Compound & Symmetry & Functional & K$_{0}$ [GPa] & experiment \\
\hline
Pb$_{3}$Si$_{5}$ & Amm2 & MACE-MPA-0 (machine-learned potential) & 46 & - \\
Pb$_{2}$SSe & R$\bar{3}$m & DFT-LDA & 63 & - \\
TlLi$_{3}$Te$_{3}$ & Pm$\bar{3}$m & DFT (PBE) & 27 & - \\
half-Heusler BiNiSc & - & DFT (PBEsol) & 101 & - \\
PbGe$_{7}$ & Amm2 & rev-vdW-DF2 & 52 & - \\
Sc$_{3}$InO$_{6}$ & R3 & SevenNet-l3i5+D3(BJ) (machine-learned potential) & 173 & - \\
wurtzite boron nitride & - & DFT (PBEsol) & 386 & bulk modulus = 400 GPa (wurtzite, 300 K) \\
SnSiO4 & Cc & DFT (PBE) & 21 & - \\